Compound & System & Theory & Remark & Result \\
\hline
PH$_3$ adsorption on fluorinated monoclinic ZrO$_2$(001), bridging F coverage 7.5 nm⁻² & not dissociated, surface concentration 0.93E14 cm-2 & r2SCAN+rVV10 & - & sum of the net atomic Bader charges over the adsorbate 0.12 e; adsorption-induced vacuum level shift -0.67 eV \\
SiOC(CH3)(CHC(CH3)(O)) adsorbed on Sc/Si-terminated ScSi(010) (axes c < a < b) & - & rev-vdW-DF2 & - & Bader net charge Q$_{ads}$ -1.88 e; work function change upon adsorption at one adsorbate per 1.16 nm² 0.55 eV; top harmonic vibrational frequency of the adsorbed species 3042 1/cm \\
CF$_2$ adsorbed on Cl-terminated Ge(111), with one Cl on each top Ge atom & not dissociated, surface concentration 0.80E14 cm-2 & r2SCAN+rVV10 & at best metastable, as a reacted form is lower in r2SCAN+rVV10 & sum of the net atomic Bader charges over the adsorbate 0.00 e; adsorption-induced vacuum level shift 0.04 eV \\
Mo(PhMe)2 adsorbed on Mo(110) precovered with 1.1 PhMe per nm² & A = 1.75 nm² & rev-vdW-DF2 & - & Bader net charge Q$_{ads}$ -0.76 e; change in surface work function after adsorption -0.53 eV; top harmonic vibrational frequency of the adsorbed species 3091 1/cm \\